Computed values

Fe5Co6Ge in Immm / r2SCAN meta-GGA / number of electrons in occupied 3d states per Fe atom: 6.6 / centroid of the occupied Fe 3d PDOS (EF = 0): -3.64 eV / number of electrons in occupied 3d states per Co atom: 7.8 / centroid of the occupied Co 3d PDOS (EF = 0): -2.92 eV / number of electrons in occupied 4s states per Ge atom: 1.5 / centroid of the occupied Ge 4s PDOS (EF = 0): -10.16 eV
MoNi12Sn3 in P4/mmm / r2SCAN meta-GGA / number of electrons in occupied 5p states per Sn atom: 3.0 / centroid of the occupied Sn 5p PDOS (EF = 0): -4.76 eV
Y5Te8 in C2/m / r2SCAN+rVV10 / number of electrons in occupied 4d states per Y atom: 1.9 / number of electrons in occupied 5s states per Te atom: 1.7 / centroid of the occupied Te 5s PDOS (EF = 0): -10.07 eV / number of electrons in occupied 5p states per Te atom: 4.5 / centroid of the occupied Te 5p PDOS (EF = 0): -1.59 eV
Y5RuIr2 in Pbam / r2SCAN meta-GGA / number of electrons in occupied 4d states per Y atom: 2.0 / centroid of the occupied Y 4d PDOS (EF = 0): -2.19 eV / number of electrons in occupied 4d states per Ru atom: 7.6 / centroid of the occupied Ru 4d PDOS (EF = 0): -1.91 eV / number of electrons in occupied 5d states per Ir atom: 8.2 / centroid of the occupied Ir 5d PDOS (EF = 0): -2.34 eV
Pb2Al2Si2O9 in Pbcn / r2SCAN meta-GGA / number of electrons in occupied 6s states per Pb atom: 1.8 / Pb 6s-band center vs. VBM (occupied states): -5.30 eV / number of electrons in occupied 6p states per Pb atom: 0.9 / Pb 6p-band center vs. VBM (occupied states): -2.94 eV / number of electrons in occupied 3p states per Al atom: 0.7 / Al 3p-band center vs. VBM (occupied states): -4.42 eV
Sr2YAlTe5 in Cmc21 / r2SCAN+rVV10 / number of electrons in occupied 4d states per Y atom: 1.8 / number of electrons in occupied 3p states per Al atom: 1.9 / number of electrons in occupied 5s states per Te atom: 1.8 / Te 5s-band center vs. VBM (occupied states): -10.39 eV / number of electrons in occupied 5p states per Te atom: 4.9 / Te 5p-band center vs. VBM (occupied states): -1.87 eV
Rh2GaAs in P21/c / r2SCAN meta-GGA / number of electrons in occupied 4s states per As atom: 1.5 / centroid of the occupied As 4s PDOS (EF = 0): -12.00 eV / number of electrons in occupied 4p states per As atom: 3.2 / centroid of the occupied As 4p PDOS (EF = 0): -4.61 eV
V5Mo4Pd in P4/mmm / r2SCAN meta-GGA / number of electrons in occupied 3d states per V atom: 3.8 / centroid of the occupied V 3d PDOS (EF = 0): -1.75 eV / number of electrons in occupied 4d states per Mo atom: 5.4 / centroid of the occupied Mo 4d PDOS (EF = 0): -2.25 eV / number of electrons in occupied 4d states per Pd atom: 9.2 / centroid of the occupied Pd 4d PDOS (EF = 0): -3.91 eV
MgRu2Ge2 in P4/mbm / r2SCAN meta-GGA / number of electrons in occupied 4d states per Ru atom: 7.7 / centroid of the occupied Ru 4d PDOS (EF = 0): -2.69 eV / number of electrons in occupied 4s states per Ge atom: 1.3 / centroid of the occupied Ge 4s PDOS (EF = 0): -10.11 eV / number of electrons in occupied 4p states per Ge atom: 2.9 / centroid of the occupied Ge 4p PDOS (EF = 0): -4.53 eV
CaIrPd in Imma / r2SCAN meta-GGA / number of electrons in occupied 5d states per Ir atom: 8.2 / centroid of the occupied Ir 5d PDOS (EF = 0): -2.68 eV / number of electrons in occupied 4d states per Pd atom: 9.4 / centroid of the occupied Pd 4d PDOS (EF = 0): -3.20 eV
CaAuInAl in Amm2 / r2SCAN meta-GGA / number of electrons in occupied 5d states per Au atom: 9.6 / centroid of the occupied Au 5d PDOS (EF = 0): -5.41 eV / number of electrons in occupied 5s states per In atom: 1.3 / centroid of the occupied In 5s PDOS (EF = 0): -5.74 eV / number of electrons in occupied 5p states per In atom: 2.6 / centroid of the occupied In 5p PDOS (EF = 0): -2.78 eV
SrPd4Ag in F-43m / r2SCAN meta-GGA / number of electrons in occupied 4d states per Pd atom: 9.4 / centroid of the occupied Pd 4d PDOS (EF = 0): -2.47 eV / number of electrons in occupied 4d states per Ag atom: 9.9 / centroid of the occupied Ag 4d PDOS (EF = 0): -4.22 eV
LiAg2PSe4 in I-4 / r2SCAN meta-GGA / number of electrons in occupied 4d states per Ag atom: 9.9 / Ag 4d-band center vs. VBM (occupied states): -3.24 eV / number of electrons in occupied 3p states per P atom: 2.9 / number of electrons in occupied 4p states per Se atom: 4.7 / Se 4p-band center vs. VBM (occupied states): -2.68 eV
NbFeRuPt in Pmmm / r2SCAN meta-GGA / number of electrons in occupied 4d states per Nb atom: 4.2 / centroid of the occupied Nb 4d PDOS (EF = 0): -3.16 eV / number of electrons in occupied 3d states per Fe atom: 6.6 / centroid of the occupied Fe 3d PDOS (EF = 0): -2.84 eV / number of electrons in occupied 4d states per Ru atom: 7.4 / centroid of the occupied Ru 4d PDOS (EF = 0): -2.56 eV
Pd2ZnIn4 in R-3m / r2SCAN meta-GGA / number of electrons in occupied 5p states per In atom: 2.0 / centroid of the occupied In 5p PDOS (EF = 0): -3.08 eV
Ag4Sn2Se5 in R-3m / r2SCAN+rVV10 / number of electrons in occupied 4d states per Ag atom: 9.8 / centroid of the occupied Ag 4d PDOS (EF = 0): -3.88 eV / number of electrons in occupied 5s states per Sn atom: 1.8 / centroid of the occupied Sn 5s PDOS (EF = 0): -6.10 eV / number of electrons in occupied 5p states per Sn atom: 1.8 / number of electrons in occupied 4p states per Se atom: 4.7
C13H14O5 in P21 / r2SCAN+rVV10 / number of electrons in occupied 2p states per C atom: 2.7 / C 2p-band center vs. VBM (occupied states): -4.71 eV / number of electrons in occupied 1s states per H atom: 0.7 / H 1s-band center vs. VBM (occupied states): -5.06 eV / number of electrons in occupied 2p states per O atom: 4.5 / O 2p-band center vs. VBM (occupied states): -3.66 eV
Cs4(SH)2Se in I4/mmm / r2SCAN+rVV10 / number of electrons in occupied 5p states per Cs atom: 6.0 / Cs 5p-band center vs. VBM (occupied states): -8.44 eV / number of electrons in occupied 1s states per H atom: 0.5 / H 1s-band center vs. VBM (occupied states): -4.73 eV / number of electrons in occupied 4p states per Se atom: 5.4 / Se 4p-band center vs. VBM (occupied states): -0.19 eV
KNdTe4 in P4/nbm / r2SCAN+rVV10 / number of electrons in occupied 3p states per K atom: 6.0 / K 3p-band center vs. VBM (occupied states): -14.58 eV / number of electrons in occupied 5d states per Nd atom: 2.0 / number of electrons in occupied 5s states per Te atom: 1.8 / Te 5s-band center vs. VBM (occupied states): -11.34 eV / number of electrons in occupied 5p states per Te atom: 4.4
La2Pd3AgAs4 in P-4m2 / r2SCAN meta-GGA / number of electrons in occupied 4d states per Ag atom: 9.7 / centroid of the occupied Ag 4d PDOS (EF = 0): -5.37 eV / number of electrons in occupied 4s states per As atom: 1.6 / centroid of the occupied As 4s PDOS (EF = 0): -11.51 eV / number of electrons in occupied 4p states per As atom: 3.6 / centroid of the occupied As 4p PDOS (EF = 0): -3.78 eV
CsTl2AcI6 in R3 / r2SCAN+rVV10 / number of electrons in occupied 5p states per Cs atom: 6.0 / Cs 5p-band center vs. VBM (occupied states): -7.74 eV / number of electrons in occupied 6s states per Tl atom: 2.0 / Tl 6s-band center vs. VBM (occupied states): -3.90 eV / number of electrons in occupied 6p states per Tl atom: 0.9 / number of electrons in occupied 6d states per Ac atom: 1.7
LaRhCuGaSn in P4/nmm / r2SCAN meta-GGA / number of electrons in occupied 3d states per Cu atom: 9.7 / centroid of the occupied Cu 3d PDOS (EF = 0): -3.27 eV / number of electrons in occupied 4s states per Ga atom: 1.3 / centroid of the occupied Ga 4s PDOS (EF = 0): -6.55 eV / number of electrons in occupied 4p states per Ga atom: 2.4 / centroid of the occupied Ga 4p PDOS (EF = 0): -2.44 eV
Sc2Mn2Ni15 in R-3m / r2SCAN meta-GGA / number of electrons in occupied 3d states per Sc atom: 1.8 / centroid of the occupied Sc 3d PDOS (EF = 0): -2.48 eV / number of electrons in occupied 3d states per Mn atom: 5.6 / centroid of the occupied Mn 3d PDOS (EF = 0): -2.93 eV / number of electrons in occupied 3d states per Ni atom: 8.8 / centroid of the occupied Ni 3d PDOS (EF = 0): -2.17 eV
ScCoCu in Imma / r2SCAN meta-GGA / number of electrons in occupied 3d states per Sc atom: 1.9 / centroid of the occupied Sc 3d PDOS (EF = 0): -2.17 eV / number of electrons in occupied 3d states per Co atom: 7.9 / centroid of the occupied Co 3d PDOS (EF = 0): -2.20 eV / number of electrons in occupied 3d states per Cu atom: 9.7 / centroid of the occupied Cu 3d PDOS (EF = 0): -3.55 eV